Computed values

## Ti4N4SO [Cm, monoclinic]
DFT-PBEsol results
shortest bond length from Ti to its first coordination sphere: 1.815 angstrom
maximum distance from Ti to its first-shell neighbors: 1.916 angstrom

## copper cadmium gallium telluride (CuCd2GaTe4) [Cm, monoclinic]
WC results
formation enthalpy: -0.21 eV/atom

## ScLuAl2O6 [R3]
MACE-MPA-0 (machine-learned potential) results
mean atomic volume: 10.6 Å³ per atom

## Ba4ZrTiSn2O12 [I4/mmm], +2% biaxial strain in the (100) plane, other dimensions held
DFT-PBEsol results
electron effective mass: 0.29 m₀